According to HSE06, carbon on the oxygen site with added fluorine near the interface of a-HfO2 on a-In2O3 (in the amorphous In2O3, 6.4 Å away from interface 1) (remark: one site in one model; one charge is only metastable; includes a wider rearrangement of the stack; an unsure charge correction; its depth differs with its charge; this method missed its lab check) has a defect level (+5/+3) above E_V of a-In2O3 of 4.15 eV.